First-principles data

Within MACE-MPA-0 (machine-learned potential), SrCoO2 [P3121] is found to have a bulk elastic modulus of 86 GPa.
SrCdH2O2F2 [Pm] was studied in PBEsol, where its bulk elastic modulus equals 69 GPa.
Within rVV10, YZnPS [R-3m] is found to have a bulk elastic modulus of 45 GPa.
ordered K1.5Rb0.5AgBi [Pm] was studied in LC-ωPBE, where its bulk elastic modulus equals 18 GPa.
Within SevenNet-0+D3(BJ) (machine-learned potential), Ba2CaB2Se4O2 [P-1] is found to have a bulk elastic modulus of 33 GPa.
Within SevenNet-0 (machine-learned potential), ScInAu2O6 [P2/m] is found to have a bulk elastic modulus of 116 GPa.
Co3In2Ge [Cmmm] was studied in PET-OMat-S (machine-learned potential), where its bulk elastic modulus equals 124 GPa.
MnCo2Pb [Fm-3m] was studied in PBEsol, where its bulk elastic modulus equals 173 GPa.
Au4InSn3 [Pmm2] was studied in PET-MAD-S 1.6 (machine-learned potential), where its bulk elastic modulus equals 78 GPa.
Nb5WC3 [P3m1] was studied in MACE-MPA-0 (machine-learned potential), where its bulk elastic modulus equals 239 GPa.
PbHgSSe [P3m1] was studied in PET-OMAD-S (machine-learned potential), where its bulk elastic modulus equals 46 GPa.
Within PBEsol, ordered MgInBr2.5Cl0.5 [I4/mmm] is found to have a bulk elastic modulus of 32 GPa.
Mg3HgS4 [Cmmm] was studied in PET-OMat-S (machine-learned potential), where its bulk elastic modulus equals 73 GPa.
Within PBEsol, ordered K0.5Na0.5InI2 [P2/m] is found to have a bulk elastic modulus of 16 GPa.
PbB2ZrS5O [P1] was studied in SevenNet-l3i5 (machine-learned potential), where its bulk elastic modulus equals 31 GPa.
indium arsenate (InAsO4) [Cmcm] was studied in HSE06, where its bulk elastic modulus equals 83 GPa.
CsKPdBr4 [I-4m2] was studied in MACE-MPA-0 (machine-learned potential), where its bulk elastic modulus equals 9 GPa.
Within PBEsol, Ga3PAsSb [Imm2] is found to have a bulk elastic modulus of 67 GPa.
Within HSE06, BaCaZn [P4/nmm] is found to have a bulk elastic modulus of 17 GPa.
Within r2SCAN, wolframite-type gallium niobate is found to have a bulk elastic modulus of 216 GPa.
Within PET-OMat-S (machine-learned potential), B4P2AsSb [P3m1] is found to have a bulk elastic modulus of 130 GPa.
ordered Hg0.5Cd0.5Se0.25Te0.75 [Fmm2] was studied in PBEsol, where its bulk elastic modulus equals 44 GPa.
Within MACE-MPA-0 (machine-learned potential), V6Nb [R-3] is found to have a bulk elastic modulus of 163 GPa.
Within PET-OMAD-S (machine-learned potential), Be2SnSiP4 [I-4] is found to have a bulk elastic modulus of 83 GPa.
Within PET-OMat-S (machine-learned potential), SrMg4Sc [F-43m] is found to have a bulk elastic modulus of 33 GPa.
Within PBEsol, WTaMoRu [P4mm] is found to have a bulk elastic modulus of 284 GPa.
Within PET-OMAD-S (machine-learned potential), Rb2TiBr2Cl4 [I4/mmm] is found to have a bulk elastic modulus of 13 GPa.
Within PBEsol, Cu2CrAlO4 [C2/m] is found to have a bulk elastic modulus of 175 GPa.
magnesium gallate (MgGa2O4) [Cmcm] was studied in PBE0-1/3, where its bulk elastic modulus equals 211 GPa. Experiment gives MgGa2O4 (spinel, Fd-3m) a bulk modulus of 192 GPa (single crystal, 298 K, derived from measured elastic stiffnesses).
Within PBEsol, CdIn4P4Se [R3m] is found to have a bulk elastic modulus of 64 GPa.
Within PBEsol, Cs2KRbCa4Sb4 [I4mm] is found to have a bulk elastic modulus of 19 GPa.
Rh2In3Sn [Fmm2] was studied in r2SCAN, where its bulk elastic modulus equals 102 GPa.